First-principles data

Task: estimate the r²SCAN result for LiZr2(AsO4)3 in R-3c.
Answer: basal-plane hole effective mass 1.9 m0 and hole eff. mass (c direction) 8.1 m0

Q: What does r2SCAN+rVV10 give for Cs2Ag2ZrTe4 in C222, No. 21?
A: The hole effective mass along [010] is 0.51 m0, the hole eff. mass (c direction) is 1.0 m0 and the effective hole mass parallel to a is 1.4 m0.

Task: estimate the r2SCAN+rVV10 result for Ra2PoF2 in I4/mmm, No. 139.
Answer: basal-plane hole effective mass 0.51 m0

Task: estimate the r²SCAN result for AgPdF6 in P-1, No. 2.
Answer: m_h* (22° from b*) 7.1 m0, hole effective mass m_h* at 25° from the (100) normal 9.1 m0 and hole eff. mass (28° from c) 15 m0

Q: What does r²SCAN give for Li4BaAs2 in R-3m?
A: The basal-plane hole effective mass is 0.49 m0 and the hole eff. mass (c direction) is 1.5 m0.

Q: What does r²SCAN give for BaYSi4N7 in P63mc, No. 186?
A: The basal-plane hole effective mass is 6.7 m0 and the hole eff. mass (c direction) is 0.82 m0.

Task: estimate the r2SCAN+rVV10 result for La6FeBr10 in P41, No. 76.
Answer: basal-plane hole effective mass 17 m0 and hole eff. mass (c direction) 8.8 m0

Task: estimate the r2SCAN+U result for Y2CrVO8 in F222.
Answer: effective hole mass parallel to a 2.8 m0, hole effective mass along [010] 11 m0 and hole eff. mass (c direction) 16 m0

Task: estimate the r2SCAN+rVV10 result for C12H8CuIN4 in P-1, No. 2.
Answer: effective hole mass parallel to a 1.5 m0

Task: estimate the r2SCAN+rVV10 result for Rb3La2SmTe6 in C2/m, No. 12.
Answer: hole effective mass along [010] 0.52 m0, effective hole mass parallel to a 0.52 m0 and m_h* (⊥ ab plane) 2.6 m0

Task: estimate the r2SCAN+rVV10 result for GaI3 (gallium(III) iodide) in P21/c, No. 14.
Answer: hole effective mass along [010] 1.8 m0, hole eff. mass (4° from c) 1.8 m0 and hole effective mass m_h* at 4° from the (100) normal 3.5 m0

Q: What does r2SCAN+U give for RbFeCr2O8 in Pnma, No. 62?
A: The hole effective mass along [010] is 4.0 m0, the effective hole mass parallel to a is 13 m0 and the hole eff. mass (c direction) is 42 m0.

Q: What does r2SCAN+rVV10 give for C5H2Cl2N4 in P212121, No. 19?
A: The hole effective mass along [010] is 2.6 m0, the hole eff. mass (c direction) is 12 m0 and the effective hole mass parallel to a is 38 m0.

Task: estimate the r²SCAN result for BaVAsO6 in P312, No. 149.
Answer: basal-plane hole effective mass 4.8 m0 and hole eff. mass (c direction) 1.3 m0

Q: What does r2SCAN+rVV10 give for Cs2SrH4 in I4/mmm, No. 139?
A: The basal-plane hole effective mass is 1.2 m0 and the hole eff. mass (c direction) is 4.0 m0.

Task: estimate the r2SCAN+rVV10 result for C2H3N in P21/c.
Answer: effective mass of holes in the [10−1] direction 3.6 m0, hole effective mass along [010] 7.3 m0 and hole effective mass m_h* at 25° from the (100) normal 25 m0